Calculated properties

Calculations on Sb substituting for Si at the coincidence interface of tetragonal WSi₂(110) with Ti-terminated TiN(111) (minimum-energy site, areal solute density 1/0.71 nm⁻², commensurate 4:9 surface cells, θ = 0.2°, ε(TiN) = 1.2%, 0.4%) with r²SCAN (remark: an idealized interface, with no sites tried inside the TiN) yield a minimum Sb-W distance from the solute of 2.68 Å, a minimum Sb-Ti distance from the solute of 2.73 Å, a minimum Sb-Si distance from the solute of 2.74 Å, a minimum Sb-N distance from the solute of 3.47 Å, a Bader charge of the antimony solute of -0.44 e and a Voronoi volume of the Sb solute of 15.6 Å³.